Calculated properties

| Crystal | Space group | Theory | Remark | E_mix (ref. Y2Cu2Sn and Y2Ag2Sn, both Cmmm) [meV atom⁻¹] |
|---|---|---|---|---|
| AgCuSnY2 | Pm, no. 6 | r2SCAN+D3(BJ)-ATM | doubtful: the cell and its end members may not have kept one structure | 15.00 |